Simulation summary

formula	system	functional	remark	mean bulk cation–anion polar displacement along the out-of-plane direction [Å]
short-circuited Mo(110)/wurtzite Al₀.₆₇Sc₀.₃₃N(0001)/Mo(110) capacitor	8 cation planes thick, ordered alloy with zigzag chains of the rarer cation, at -2% biaxial strain, bcc Mo strained to fit the film, abrupt single-domain model	r²SCAN+rVV10	not checked against measurements	0.57
short-circuited WN/wz-Al₀.₈₆B₀.₁₄N/WN heterostructure (W-terminated electrodes, all layers (0001)-oriented)	8 cation planes thick, ordered alloy with zigzag chains of the rarer cation, NiAs-type WN strained to fit the film, single domain	r²SCAN+rVV10	not checked against measurements	0.56